Calculated properties

With DFT (LDA), we obtain for ordered InP0.25As0.25Sb0.5 (space group Cm) an energy of formation of -0.12 eV per atom.

With EAM (force field), we obtain for CuPdAg4 (space group Pmmm) a shear modulus (Hill average) of 36.68 GPa, a Young's modulus (Hill average) of 99.77 GPa, a Poisson's ratio (Hill average) of 0.360, a longitudinal speed of sound in a polycrystal of 4.000 km/s, a transverse speed of sound in a polycrystal of 1.871 km/s and an elastic Debye temperature of 249.5 K.